We ran DFT-r2SCAN on Rh4ScB4 (space group #137) and found that its Vzz at the B nucleus is -0.44 ×10²¹ V/m², its EFG asymmetry parameter η at the B site is 0.54, its magnitude of CQ(B) is 0.437 MHz and its highest ν_NQR(B) is 0.229 MHz.
We ran DFT-HSE06 on ThCuKSe3 (space group #63) and found that its calculated direct band gap is 2.56 eV, its calculated band-gap energy (incl. SOC) is 2.44 eV and its calculated Eg^dir (with SOC) is 2.53 eV.
When TiHf4Sc (space group #5) is calculated with DFT-r2SCAN, the mean interband ε″ (800–2500 nm) is 37.
We ran r2SCAN+rVV10 on SnTlK2Br6 (space group #14) and found that its ⟨V_Bader⟩(K) is 22.5 Å3, its ⟨V_Bader⟩(Tl) is 30.7 Å3, its ⟨V_Bader⟩(Sn) is 18.6 Å3 and its ⟨V_Bader⟩(Br) is 41.4 Å3.
We ran DFT-r2SCAN on xifengite (Fe5Si3) and found that its interband part of Im ε(ω) at a photon energy of 3 eV is 13 and its interband part of Im ε(ω) at a photon energy of 5 eV is 8.1.
We ran DFT-r2SCAN on Ti8Bi (space group I4/mmm) and found that its magnetic moment per atom is 0.0 μ_B/atom.
When ScNp3U2P6 (space group #12) is calculated with DFT-r2SCAN, the heat of formation is -1.5 eV atom⁻¹.
We ran DFT-r2SCAN on NpBa2O5 (space group #15) and found that its shortest Np–O bond length is 1.98 angstrom and its shortest Ba–O bond length is 2.62 angstrom.
When Co5TbP3 (space group #62) is calculated with DFT-r2SCAN, the volume per atom is 12 Å^3/atom.
When Al3CuCs2F12 (space group #166) is calculated with DFT-r2SCAN, the heat of formation is -3.4 eV atom⁻¹.
We ran DFT-r2SCAN on Hf2CAs (space group #194) (remark: metallic, and in good metals electrons carry most of the heat) and found that its Wiedemann–Franz electronic thermal conductivity at 300 K is 22 W m-1 K-1, its ratio of bulk modulus to shear modulus is 1.51, its longitudinal sound velocity is 5.41 km/s, its shear-wave speed cs is 3.21 km/s, its average acoustic velocity is 3.56 km/s, its Debye temperature is 422 K and its minimum lattice thermal conductivity is 1.0 W m-1 K-1.
When CrPSeS3 (space group #12) is calculated with DFT-HSE06, the calculated VBM–CBM gap is 2.2 eV.